First-principles data

Compound  Case  Theory  Remark  Arrhenius activation energy of the reaction from the adsorbed state (250 °C) [eV]  Log10 of the prefactor of the reaction from the adsorbed state in s⁻¹ (250 °C)  Log10 of the rate constant of the reaction from the adsorbed state in s⁻¹ (250 °C)  Log10 of the reverse rate constant in s⁻¹ (250 °C)  Log10 of the forward rate per site in s⁻¹, ignoring the reverse reaction (250 °C)
amorphous HfO2 with 6.7 F per nm²  reaction MoOCl4 → MoOCl3* + Cl* (with one of the surface's O pulled off it and onto the Mo in the product's settled form), 1.19 nm² cell, gas at 10 Pa  transition-state theory on r2SCAN+rVV10  this method missed its lab check on sticking probabilities; a lower path may exist; an unconfirmed saddle; one patch of a glass that a learned potential made; the slab has a lower form; with estimated vibrations  0.95  12.8  3.6  0.0  3.5